According to DFT (r2SCAN), RuSc5 (space group C2/m) has a bulk elastic modulus of 67 GPa.

At the r²SCAN+rVV10 level, C10H12CuN2O8S2 (space group P21/c) shows a convex hull distance ΔE_hull of 223 meV/atom, an energy of cohesion of 4.72 eV per atom and a ρ_calc of 2.03 g/cm³.

According to r²SCAN+U, TaSnCrO6 (space group P-31c) has a volume of 11 Å3/atom.

At the DFT (r2SCAN) level, Pd2TiZr3 (space group P4mm) (remark: metallic, and in good metals electrons carry most of the heat) shows a Pugh ratio (K/G) of 2.75, a compressional wave velocity of 5.05 km/s, a shear wave velocity of 2.50 km/s, a mean acoustic wave velocity of 2.81 km/s, a Θ_D of 313 K and a lower limit of lattice thermal conductivity of 0.79 W/m·K.

At the r²SCAN+rVV10 shifted to the HSE06 gap level, SrTeS3 (space group Pna21) shows a long-wavelength limit of the optical refractive index n_∞ of 2.64, an optical dielectric constant of 6.98, an index of refraction at 589 nm of 3.08, a long-wavelength Δn of 0.011, a double refraction for 589 nm light of 0.109 and an E_onset (direct absorption, α = 1/μm) of 2.10 eV.

According to DFT (r2SCAN), Zn6PdRhBa2 (space group Fm-3m) has a main component V_zz of the EFG tensor at Ba of 0.00 ×10²¹ V/m², a main component V_zz of the EFG tensor at Rh of 0.00 ×10²¹ V/m², a main component V_zz of the EFG tensor at Pd of 0.00 ×10²¹ V/m², a main component V_zz of the EFG tensor at Zn of -12.9 ×10²¹ V/m², an asymmetry parameter η of the Zn EFG tensor of 0.00 and a Zn quadrupolar coupling constant C_Q (absolute value) of 38.0 MHz.

At the DFT (r2SCAN) level, AlLa6Ge2 (space group Immm) shows a DOS(E_F) of 0.62 per eV per atom.

According to DFT (r2SCAN), InSe2 (space group Cmcm) has a spectral width of the indefinite-permittivity range of 0.41 eV and an absorptive part ε_2 of the interband dielectric function averaged from 800 to 2500 nm of 5.7.